{"compound": "the gas-phase ion-pair formation e⁻ + MoO2Cl2(py) → MoO2Cl2⁻ + pyridine⁺ + e⁻", "system": "py: pyridine", "method": "PBE0-D3(BJ)//ωB97X-D3(BJ)", "remark": "not checked against measurements", "0 K thermochemical threshold energy [eV]": 7.13}
{"compound": "organosilicate glass (SiCOH) with one methyl group to three Si (modelled as Si30C10O55H30)", "system": "one H2 molecule, at one cell's lowest site, centred 2.37 Å from the nearest atom of the undisturbed glass, closest contact H to H 2.55 Å, at rest", "method": "r2SCAN+rVV10", "remark": "the glass is a bond-switching model", "guest harm. vib. freq. (highest, glass fixed) [cm^-1]": 4360, "2nd highest harmonic vibrational wavenumber of the guest in the rigid glass [cm^-1]": 280, "harmonic wavenumber ν̃ of the 3rd highest guest mode in a rigid glass matrix [cm^-1]": 250, "harmonic wavenumber ν̃ of the 4th highest guest mode in a rigid glass matrix [cm^-1]": 220, "harmonic wavenumber ν̃ of the 5th highest guest mode in a rigid glass matrix [cm^-1]": 170, "harmonic wavenumber ν̃ of the 6th highest guest mode in a rigid glass matrix [cm^-1]": 150}
{"compound": "gaseous Hdmpd⁺", "system": "doublet, cation of: 2,4-dimethyl-1,3-pentadiene", "method": "ωB97X-D3(BJ)", "net charge on the CH2 group from Hirshfeld population analysis [e]": 0.25, "lowest Hirshfeld charge on any C atom not bonded to H [e]": 0.05, "maximum Hirshfeld charge on a single C atom with no attached H [e]": 0.13, "algebraically smallest Hirshfeld charge of an individual CH3 moiety [e]": 0.13, "maximum Hirshfeld partial charge among the CH3 groups [e]": 0.18, "net charge on the CH group from Hirshfeld population analysis [e]": 0.09}
{"compound": "hydroxylated w-ZnO(0001) with a bridging OH coverage of 5.6 nm⁻²", "system": "surface Zn atom (bonded to 4 O; 1.3 Å below the adsorbate-free surface's top heavy atom; one of 2 alike) beside intact adsorbed EtOH, surface coverage 0.92 nm⁻²", "method": "r2SCAN on r2SCAN+rVV10 geometries", "remark": "the slab has an unscreened polarization field; at best metastable, as a reacted form is lower; a bond of the surface opens", "ground-state partial charge on Zn from Bader analysis [e]": 1.28, "q_Bader(Zn) with the core hole (hole charge included) [e]": 1.85}
{"compound": "gas-phase reaction BH2 → BH + H", "method": "a collision-limit estimate on r2SCAN-D4//PBE0-D3(BJ)", "remark": "not checked against measurements; the program warned about an electronic state", "common logarithm of an upper bound on the high-pressure-limit rate constant in s⁻¹ at 200 °C": -26.0, "common logarithm of an upper bound on the high-pressure-limit rate constant in s⁻¹ at 300 °C": -18.7, "common logarithm of an upper bound on the high-pressure-limit rate constant in s⁻¹ at 400 °C": -13.6}
{"compound": "gaseous CH3OH", "system": "p = 10 Pa, p(N2) = 100 Pa", "method": "unimolecular rate theory on PBE0-D3(BJ)", "remark": "the same calculation in ωB97M-V missed its lab check on main-group rates", "upper bound on the total one-step unimolecular decomposition rate constant, as log10(k/s⁻¹), at 100 °C": -37.1, "upper bound on the total one-step unimolecular decomposition rate constant, as log10(k/s⁻¹), at 200 °C": -26.3, "upper bound on the total one-step unimolecular decomposition rate constant, as log10(k/s⁻¹), at 300 °C": -19.3, "upper bound on the total one-step unimolecular decomposition rate constant, as log10(k/s⁻¹), at 400 °C": -14.4}
{"compound": "hexagonal Zr", "space_group": "P6_3/mmc", "system": "H–vacancy complex, H at a site neighboring 3 Zr", "method": "DFT (r2SCAN)", "shortest hydrogen-zirconium distance [Å]": 2.01, "distance from H to the nearest ideal Zr lattice site (vacant) [Å]": 1.78}
{"compound": "InP (F-43m) with Si on 6.25% of the In sites (1.2×10²¹ cm⁻³)", "system": "periodic array of neutral dopants, at the undoped r2SCAN+rVV10 lattice, site symmetry -43m", "method": "DFT (r2SCAN)", "remark": "not checked against measurements", "mean radius R1 of the first coordination shell of Si [Å]": 2.311, "Si off-center displacement [Å]": 0.00, "average nearest-neighbor distance of the replaced atom in the undoped crystal [Å]": 2.549}
{"compound": "otherwise H-covered Ge(110)", "system": "band of the symmetric Ge-H stretch of GeH3 bonded to Ge (one mode per cell) at the reacting site before the step GeH3* → GeH* + H2(g) (at two bonded surface atoms (Ge-GeH3 and Ge-H)), 1.4 nm² cell", "method": "rev-vdW-DF2", "mean internuclear distance r of the bonds taking part in the stretch [Å]": 1.544}
{"compound": "CoCp(CO)2 adsorbed on Co/Si-terminated CoSi(100) precovered with 20.5 Co per nm²", "system": "in-plane cell area 1.56 nm²", "method": "optB88-vdW//rev-vdW-DF2", "remark": "the same calculation in rev-vdW-DF2 missed its lab check on clean surfaces; a pose with a barely broken bond is lower; an adsorbed state may be short-lived; it may split as it lands", "ΔE_ads (negative for stable adsorption) [eV]": -3.09}
{"compound": "InAs (F-43m) with 6.25% of the In atoms replaced by Tl (1.1×10²¹ cm⁻³)", "system": "non-SOC calculation, ordered array of charge-neutral dopants, undoped r2SCAN+rVV10 cell parameters", "method": "DFT (r2SCAN)", "remark": "the same calculation in HSE06 missed its lab check", "calculated doped-minus-undoped band gap difference using the host-like band edges [eV]": -0.100}
{"compound": "bare Rh(111) slab", "system": "surface Rh atom (bonded to 9 Rh, and to S of the adsorbate; 0.1 Å above the adsorbate-free surface's top heavy atom) beside intact adsorbed COS, surface coverage 1.01 nm⁻²", "method": "r2SCAN on r2SCAN+rVV10 geometries", "remark": "at best metastable, as a reacted form is lower", "ground-state partial charge on Rh from Bader analysis [e]": -0.01, "q_Bader(Rh) with the core hole (hole charge included) [e]": -0.11}